DFT results

[r2SCAN+rVV10] bare Cu(111) slab, surface Cu atom (bonded to 9 Cu, and to C and Ni of the adsorbate; 0.1 Å above the adsorbate-free surface's top heavy atom; one of 3 alike) beside intact adsorbed Ni(CO)4, coverage = 1.14/nm2: d_min(Cu–Cu) = 2.50 Å, longest Cu–Cu bond length = 2.62 Å, interatomic distance of the Cu-C bond (substrate to adsorbate) = 1.95 Å, interatomic distance of the Cu-Ni bond (substrate to adsorbate) = 2.54 Å
[DFT-PBEsol] α-cristobalite SiO2(101) with 4.9 single silanols per nm², band of the rock of CH2 bonded to C and N (mixed with the rock of CH3 bonded to C; the higher in wavenumber of 2 such; one mode per cell) at the reacting site after the step O-SiMe3* + SiH2(NEt2)2 → O-SiH2(NEt2)* + SiMe3(NEt2) (earlier: SiMe3(NMe2) binds at O-H and loses NMe2 as HNMe2), 1.6 nm² cell (remark: not checked against measurements; the product may have lower forms): IR band intensity per simulation cell (electric field along the surface normal) = 0.5 km/mol
[DD-RSH-CAM] GaAlSb2 (P-4m2), interstitial Ta, an ordered alloy (remark: a lower state may be missing; spin-orbit coupling matters here, and is left out; less sure for a partly filled d or f shell; this method missed its lab check): (2+/+) level relative to the valence band maximum = 0.50 eV, (2+/+) level's depth below the conduction band minimum = 0.66 eV, (+/0) level relative to the valence band maximum = 0.84 eV, (+/0) level's depth below the conduction band minimum = 0.33 eV
[optB88-vdW on rev-vdW-DF2 geometries] bare Au(111), ordered monolayer of the alkyne C8H6 (R-C≡CH → RCC* + ½ H2, R = phenyl), 4.58 molecules per nm², 2 per cell (remark: this kind of calculation missed its lab check; such changes were mostly too negative; noisy by about 0.05 eV; without the herringbone reconstruction): ΔWF upon coating = -2.01 eV
[LAK on r2SCAN geometries] amorphous In-Ga-Zn oxide (In:Ga:Zn = 2:1:1), O atom (bonded to 3 In and 1 Ga; 2.60 Å from the defect) at an O vacancy holding two H (charge 0; as two H on metals; the missing O was bonded to 1 In, 2 Ga and 1 Zn; nearest metals Ga at 1.7 Å, Zn at 1.8 Å, In at 2.2 Å, Ga at 3.1 Å and In at 3.7 Å) (remark: such values missed their lab check; a learned potential made the glass; the sign means little, as η is near 1): electric quadrupole coupling constant C_Q of the O-17 nucleus = 1.59 MHz
[DFT-HSE06] dangling bond on a Si atom bound to one other Si and two O atoms in the vicinity of the SiO2 interface on (110) Si0.75Ge0.25 pseudomorphic to Si, 1.4 Å into the amorphous SiO2 from interface 1, total charge 0, reaction: Si• + NH3 → Si-NH2 + H (remark: one path at one site in one model; the bonds that change differ from those named; the released atom ends up bonded, not free; only one step of a longer route, starting from an intermediate; not checked against measurements): E_TS relative to neutral DB + NH3(g) = 0.57 eV
[rev-vdW-DF2//r2SCAN+rVV10] amorphous Si3N4 with 4.3 NH2 and 4.3 NH per nm², etch step (*N)SiF3 + HF(g) → *NH + SiF4(g) (HF breaking the last Si-N back bond; once the site has reacted with 2 HF; the site also has a dative bond to *NH2), at the Si that starts bonded to F at 1.61, F at 1.61, F at 1.63, N at 1.73 and N at 2.15 Å, whose 1.73 Å bond breaks, 1.16 nm² cell (remark: r2SCAN+rVV10 missed its lab check on barriers; a barrierless path may exist; its edge-sharing tetrahedra may be unusually reactive; one patch of a glass that a learned potential made; one site of one small amorphous model; the saddle covers only part of the step; the surface is metastable, as it has a lower form): activation energy from the adsorbed state = 1.34 eV, TS energy relative to isolated reactants = 0.49 eV, back-reaction barrier from an intermediate = 1.66 eV
[rev-vdW-DF2] SiCl4(ads) → SiCl3(ads) + Cl(ads) on MoSi2(112) (tetragonal, Si termination, I precoverage 5.6 nm⁻²), in-plane cell area 1.24 nm² (remark: the barrier may be too high, as the path starts above the reactants' lowest state; the surface itself rearranges; the layer rearranges into a higher form than its reference, and a lower one may exist; the search may have missed a lower arrangement of the layer): d_TS(Cl-Si), breaking bond = 2.35 Å, transition-state imaginary-mode wavenumber with immobile slab atoms, sign dropped = 64 1/cm, net Bader charge of the adsorbate at the transition state = -0.55 e, ZPE correction to E_a,fwd = -0.03 eV
[LAK on r2SCAN geometries] non-crystalline In-Ga oxide of metal composition In:Ga = 1:5, O atom (bonded to 3 Ga; 3.02 Å from the defect) at an O vacancy (charge 0; the missing O was bonded to 3 Ga; nearest metals Ga at 1.4 Å, Ga at 1.6 Å, Ga at 2.8 Å, Ga at 3.2 Å and Ga at 3.4 Å) (remark: such values missed their lab check; a learned potential made the glass): electric quadrupole coupling constant C_Q of the O-17 nucleus = 4.59 MHz
[r2SCAN+rVV10] shorted FeCAP made of (001)-oriented Pca21 Hf0.5Zr0.5O2 and (111)-oriented, titanium-terminated TiN electrodes, 8 cation planes thick, ordered alloy, rock-salt TiN strained to fit the film, abrupt single-domain model, polarization counted from cubic fluorite, polarized from bottom to top, with one O vacancy in the outermost layer at the bottom interface, one per 79 Å², neutral cell, planes counted from the interface that the polarization points away from (remark: not checked against measurements; the film became distorted at an interface): Fermi-level density of states of cation layer 2 = 0.017 per eV per cation, Fermi-level density of states of cation layer 3 = 0.0030 per eV per cation, Fermi-level density of states of cation layer 4 = 0.00047 per eV per cation
[HSE06 on r2SCAN geometries] non-crystalline Ga-Zn oxide of metal composition Ga:Zn = 5:1, H atom (neighbours Ga at 1.68 Å (which has 4 O), Ga at 1.81 Å (4 O); nearest O at 2.44 and 2.45 Å) at interstitial H (charge -1; as H on metal; nearest metals Ga at 1.7 Å, Ga at 1.8 Å, Ga at 2.8 Å, Ga at 3.0 Å and Ga at 3.6 Å) (remark: such values missed their lab check, which had only other elements; a learned potential made the glass; usually not the lowest form at this charge; includes a lasting rearrangement of the glass): ²H quadrupole coupling constant C_Q = 0.070 MHz, EFG asymmetry parameter η = 0.16
[ωB97M-V//r2SCAN+rVV10] CHF3 + bare wurtzite ZnO(10-10) system, molecular adsorption, coverage 0.75 nm⁻² (remark: not checked against measurements): E_slab+ads − E_slab − E_ads,free = -0.60 eV
[DFT-PBEsol] TaAl3 (I4/mmm, no. 139), D0₂₂, isotropic in-plane tension of (001), free to relax along the normal: true stress averaged over the two in-plane directions at ε_biax = 12% = 21.2 GPa, true stress averaged over the two in-plane directions at ε_biax = 13.2% = 21.6 GPa, true stress averaged over the two in-plane directions at ε_biax = 14% = 21.4 GPa, true stress averaged over the two in-plane directions at ε_biax = 15% = 20.7 GPa, true stress averaged over the two in-plane directions at ε_biax = 16% = 19.9 GPa
[LAK on r2SCAN geometries] amorphous indium gallium zinc oxide with an atomic ratio of In:Ga:Zn = 1:4:1, Ga atom (bonded to 4 O; 2.83 Å from the defect) at interstitial H (charge -1; as H on metal; nearest metals Zn at 1.7 Å, In at 1.8 Å, Ga at 2.8 Å, Ga at 2.9 Å and Ga at 3.4 Å) (remark: such values missed their lab check; a learned potential made the glass; usually not the lowest form at this charge): ⁷¹Ga quadrupole coupling constant (C_Q) = -15.1 MHz
[DFT-r2SCAN] amorphous In-Ga-Zn oxide (In:Ga:Zn = 2:1:2), O atom (bonded to 2 In and 2 Zn at 1.98 to 2.27 Å), defect-free, quenched sample 5 (remark: such values missed their lab check; a learned potential made the glass): electric quadrupole coupling constant C_Q of the O-17 nucleus = 6.07 MHz, EFG asymmetry parameter η = 0.58
[HSE06+rVV10 on r2SCAN+rVV10 geometries] one niobium atom on an unsupported 1T-phase SnS2 monolayer with one sulfur vacancy on the upper side (remark: the same calculation in r2SCAN+rVV10 missed its lab check; may not be converged): transition-state energy for penetration relative to the free atom = -5.28 eV, energy of the penetration transition state referenced to the adatom on the pristine sheet = 0.08 eV
[DFT-r2SCAN] ZrN (Fm-3m, no. 225), (110) slab, relaxed (1×1) slab, 16.2 Å thick, Zr/N termination on both sides, interlayer spacing of 1.62 Å at the cut, topmost Zr atom (remark: r2SCAN probably overstates the clean faces' magnetism): z − z_bulk (z along the outward surface normal) = -0.06 Å, magnitude of the lateral shift from the unrelaxed bulk position = 0.00 Å, partial charge from Bader analysis = 1.60 e, shortest Zr-N interatomic distance = 2.214 Å, atomic magnetic moment = 0.24 μ_B
[RPBE at r2SCAN's lattice] cuprite (Cu2O), H-Cl pair (H_{i}–Cl_{O}), charge -2, C1 symmetry, local vibrational mode: the 2nd highest of 3, mainly a stretch of Cu-H (remark: the structure may be metastable in r2SCAN): vibrational frequency in the harmonic approximation = 1079 1/cm
[rev-vdW-DF2] bare α-Al2O3(0001), ordered monolayer of the phosphonic acid C6H2F5O3P (R-PO(OH)2 → RPO3H* + H*, R = pentafluorophenyl, H* on a surface anion), 2.04 molecules per nm², 2 per cell (remark: this kind of calculation missed its lab check; such tilts were far too large; protons moved, so the layer isn't quite the equation's product; includes a rearrangement of the surface): average tilt of the tails away from the perpendicular to the surface = 7 deg
[r2SCAN-D4//ωB97X-D3(BJ)] the gas-phase insertion Nb(CH3)3Cl2 + SiCl2 → Nb(SiCl2CH3)(CH3)2Cl2 (remark: the same calculation in ωB97M-V missed its lab check on activation energies; a lower saddle may exist): ΔH‡ (298 K, singlet path, vs. separated reactants) = 15.2 kJ mol⁻¹
[r2SCAN+rVV10] wurtzite ZnO with Ca on 8.33% of the cation sites, (0001) film at +2% biaxial strain, one quasi-random Zn44Ca4O48 cell, uniform polarization reversal through the layered hexagonal structure: volume per cation site (TS) = 22.64 Å³, c/a (TS) = 1.408, calculated energy gap (at the transition state) = 1.71 eV
[LAK on r2SCAN geometries] InGaZnO4:Pb (R3m, 11.1% substitution on the Ga site, [Pb] = 1.4×10²¹ cm⁻³), crystalline, separate Ga and Zn layers, periodic dopants (q = 0), undoped r2SCAN cell, w/o SOC (remark: not checked against measurements; its carriers are neither clearly free nor bound): mean energy of the minority-spin Pb s level in the conduction band (above the valence band edge) = 2.14 eV, bottom of the minority-spin Pb s level in the conduction band (above the valence band edge) = 1.97 eV, top of the minority-spin Pb s level in the conduction band (above the valence band edge) = 2.27 eV, filling of the minority-spin Pb s level in the conduction band = 0.0 %, share on Pb of the minority-spin Pb s level in the conduction band = 31 %
[PBEsol on r2SCAN geometries] additional lanthanum atom in the amorphous Ta75Si25 matrix, largest-void insertion with ionic relaxation, mean of the per-site values (remark: not checked against measurements; a learned potential made the glass): solution energy with bulk lanthanum as the reference state = 2.89 eV
[DFT-r2SCAN] AlN (P63mc), C on Al's site at the threading mixed (a+c) dislocation, Burgers vector 1/3⟨11-23⟩, line along [0001], glide plane (1-100), lowest core structure found, one defect per 10.0 Å of line (remark: this method missed its lab check in Si; may not be converged with the cell's size): defect–dislocation binding energy for q = +1, positive for attraction = 4.46 eV, defect–dislocation binding energy for q = 0, positive for attraction = 4.67 eV, defect–dislocation binding energy for q = -1, positive for attraction = 5.25 eV
[ωB97X-D3(BJ)] TS of the ligand exchange WBr5(g) + SiH2Cl2(g) → WHBr4(g) + SiHBrCl2(g), on the doublet potential energy surface: breaking tungsten–bromine bond distance = 2.67 Å, W–Br Mayer BO (bond being broken) = 0.52, breaking silicon–hydrogen bond distance = 1.73 Å, Si–H Mayer BO (bond being broken) = 0.36, length of the forming W–H bond = 1.76 Å, MBO of the forming W–H bond = 0.53
[r2SCAN+rVV10] scandium-doped rocksalt ZnO, dopant site fraction 12.5%, compensating cation-vacancy site fraction 6.25%, fully relaxed, single Zn39Sc6O48 SQS: average Bader charge per Sc atom = 2.07 e, average Bader charge per Zn atom = 1.33 e, average Bader charge per O atom = -1.34 e
[r2SCAN+rVV10] ferroelectric o-phase (Pca21) Hf0.5Zr0.5O2 (111) layer between two grounded Ru (0001) contacts, 6 cation planes thick, ordered alloy, hcp Ru strained to fit the film, abrupt single-domain model, polarization counted from cubic fluorite, with Ge in place of all the outermost cations at its top interface, polarized away from the top interface, at the interface that the polarization points toward (remark: not checked against measurements): area-normalised count of contacts from film hafnium to electrode ruthenium = 13.3 per nm², closest Hf(film)···Ru(electrode) contact = 3.02 Å, interatomic distance averaged over Hf(film)···Ru(electrode) contacts = 3.33 Å
[r2SCAN+rVV10] Ru(10-10) with 4.4 F per nm² on its terrace, etch step *RuF4 + *F → RuF5(g) (the Ru is an adatom, and takes F from the terrace), 0.92 nm² cell (remark: not checked against measurements; a structure isn't fully relaxed; its electronic state is in doubt; other bonds change too; r2SCAN+rVV10's magnetism here may be an artefact; the open-shell product is less sure): overall reaction energy to the desorbed products = 6.01 eV, E_des of the product from its lowest-energy adsorbed state found = 5.48 eV
[transition-state theory on r2SCAN on r2SCAN+rVV10 geometries] TiSi2O6 glass, one Xe atom (remark: not checked against measurements; a learned potential made the glass; uncertain by an order of magnitude or more; a real film may be far more permeable): log₁₀[P/(mol m⁻¹ s⁻¹ Pa⁻¹)] for the dilute gas at 25 °C, 5-cell median = -67.8, log₁₀[P/(mol m⁻¹ s⁻¹ Pa⁻¹)] for the dilute gas at 200 °C, 5-cell median = -48.1, log₁₀[P/(mol m⁻¹ s⁻¹ Pa⁻¹)] for the dilute gas at 400 °C, 5-cell median = -38.1, log₁₀[P/(mol m⁻¹ s⁻¹ Pa⁻¹)] for the dilute gas at 900 °C, 5-cell median = -28.0
[LAK on r2SCAN geometries] non-crystalline In-Zn oxide of metal composition In:Zn = 1:2, O atom (bonded to 2 In and 1 Zn; 2.80 Å from the defect) at an O vacancy with one H 2.6 Å away (charge -1; as H on metal; the missing O was bonded to 2 In and 1 Zn; the metals nearest to the vacant site are Zn at 1.7 Å, In at 1.7 Å, In at 1.9 Å, In at 3.2 Å and Zn at 3.7 Å) (remark: such values missed their lab check; a learned potential made the glass; metals trap two of the electrons, and in HSE06 such forms are almost never as stable as charge +1): electric quadrupole coupling constant C_Q of the O-17 nucleus = 5.41 MHz
[HSE06 ΔSCF on r2SCAN geometries] monoclinic ZrO2 (P2_1/c, no. 14), Hf-Hf pair (Hf_{Zr}–Hf_{Zr}), charge 0, atom: O with 2 Hf at 2.14 to 2.25 Å and 2 Zr at 2.17 to 2.28 Å, 2.1 Å from the defect (remark: such values missed their lab check): O 1s binding energy shift with respect to the corresponding site in the pristine bulk = 0.02 eV, ΔE_B(O 1s) relative to the perfect-crystal O site average = 0.27 eV
[rev-vdW-DF2] AlCl3 adsorbed on Al/Rh-terminated RhAl(110) precovered with 5.9 Cl per nm², 1.01 nm² cell (remark: this method missed its lab check on clean surfaces; an adsorbed state may be short-lived): chemisorption or physisorption energy (negative if bound) = -1.07 eV